DFT results

r²SCAN run on monoclinic ZrO2, Fe on the Zr site, overall spin moment 5 μB when the defect charge is -1, 4 μB when it is -2 (remark: the host also self-traps holes; such energies were too low in their lab check) finished: photon energy of vertical emission on hole capture at charge -2, if radiative = 2.25 eV, vertical absorption energy for exciting a valence band electron to the defect at charge -1 = 3.82 eV
HSE run on GaN, complex of As on the N site and B on the Ga site, overall spin moment 0 μB when the defect charge is +2, 1 μB when it is +1 (remark: such energies were too low in their lab check) finished: vertical emission energy for radiative electron capture at charge state +2 = 0.75 eV, vertical absorption energy for exciting a valence band electron to the defect at charge +2 = 2.47 eV
HSE run on α-Al2O3 (space group R-3c), W on Al's site, net spin 2 μB at charge +1 and 3 μB at charge 0 (remark: a lower state was found; such energies were too low in their lab check) finished: vertical emission energy for radiative electron capture at charge state +1 = 2.71 eV, vertical excitation energy from the defect level to the CBM, initial charge state 0 = 4.92 eV, photon energy of vertical emission on hole capture at charge 0, if radiative = 3.19 eV, vertical absorption energy for exciting a valence band electron to the defect at charge +1 = 5.41 eV
HSE run on monoclinic HfO2, complex of Ta on the Hf site and an interstitial H atom, N↑ − N↓ equivalent to 1 μB at q = +1 and 0 μB at q = 0, higher-lying local minimum at q = +1 (remark: one charge is never the lowest (negative U); a lower electronic state was found; the host also self-traps holes; such energies were too low in their lab check) finished: photon energy of vertical emission on hole capture at charge 0, if radiative = 0.75 eV
DD-r²SCAN run on 4H-SiC (space group P6_3mc), complex of a vacancy on the Si sublattice and an interstitial H atom, h configuration on the Si sublattice, M(q = 0) = 1 μ_B, M(q = -1) = 2 μ_B (remark: may be a broken-symmetry spin state; the spin is unsure; such values missed their lab check) finished: vertical emission energy for radiative electron capture at charge state 0 = 1.55 eV, vertical excitation energy from the defect level to the CBM, initial charge state -1 = 2.10 eV, photon energy of vertical emission on hole capture at charge -1, if radiative = 1.40 eV, vertical absorption energy for exciting a valence band electron to the defect at charge 0 = 1.96 eV